Simulation summary

Q: What does r2SCAN+rVV10 give for an M-phase (P21/c) Hf0.5Zr0.5O2 (100) film with 6 layers of metal ions and vacuum on both sides (alternately stacked Hf and Zr planes, NH replacing O at a coverage of 1 per 27 Å² cell on each face) (remark: not checked against measurements)?
A: The surface stress along the cell's 5.21 Å edge (positive if tensile) is -0.53 N/m, the surface stress perpendicular to the cell's 5.21 Å edge (positive if tensile) is -2.10 N/m and the magnitude of the shear surface stress along the cell's 5.21 Å edge is 0.00 N/m.